Crystal & Symmetry & System & Functional & Remark & Result & experimental value \\
\hline
cuprous selenide & #216 & - & PBE & - & a 5.818 Å; mass density 6.951 g cm⁻³; average nearest-neighbor distance ⟨d_NN⟩ 2.519 Å & a = 5.84 Å (cubic F-43m); Cu2Se (berzelianite, Fm-3m): density 6.835 g/cm³ (X-ray) \\
Ba2ZrTiO6 & P4mm & started as Cm & r²SCAN & - & total energy with respect to the P4mm structure 0.00 meV/atom & - \\
Mo3W2 & #12 & uniaxially strained by -1.5% along [100] & PBE & - & density of states within about 0.2 eV of the Fermi energy 0.543 states/eV per atom & - \\
Li2AgBi & Fm-3m & - & PBE & - & ΔE_f -0.37 eV atom⁻¹ & - \\
MoPt & P-6m2 & - & MEAM (force field) & - & V/N 15.1 A^3/atom & - \\
SrBeTiPb2 & P4/nmm & -0.75% biaxial strain in the (001) plane & MS2 & doubtful & net magnetic moment μ 0.37 μ_B/atom & - \\
CuPbO2 & #129 & +0.8% equibiaxial strain in (001) & LDA & - & density of states within about 0.2 eV of the Fermi energy 0.282 states/eV per atom; energy difference ΔE with respect to the unstrained lattice 1.662 meV/atom; mean biaxial stress (tension positive) 2.130 GPa & - \\
GaB5N6 & P-62m & - & PET-OMAD-S+D3(BJ) (machine-learned potential) & - & ΔE_f -1.04 eV atom⁻¹ & - \\